First-principles data

crystal, symmetry, case, method, result
Fe-Co-Pt-Ni compound FeCoPtNi5, "P4/mmm, No. 123", "neutral Fe vacancy defect (Vac_Fe), 32-atom simulation cell", r²SCAN, density of states within about 0.4 eV of the Fermi energy 0.910 states/eV per atom; spin polarization around the Fermi energy -68.14 %; total magnetic moment per cell 32.78 Bohr magnetons; highest spin magnetic moment among all atomic sites 3.080 Bohr magnetons
Ag2 In2 Se3 Te1, "C2, No. 5", "substitutional Zn impurity at the In site (Zn_In), substituted fraction x = 1/8", r²SCAN, energy of substitution 0.7 eV
Hf-Ti-Mo-Ni compound HfTiMoNi, -, "film, in (110) orientation,, approximately 9 Å thick", HISS, E_vac − E_F 4.4 eV
titanium chromium gallium sulfide Ti2Cr2GaS8, "Imm2, No. 44", "neutral Ga-on-Cr antisite (Ga_Cr), supercell size: 26 atoms, reference: pure elements", SevenNet-l3i5 (machine-learned potential), formation enthalpy 0.7 eV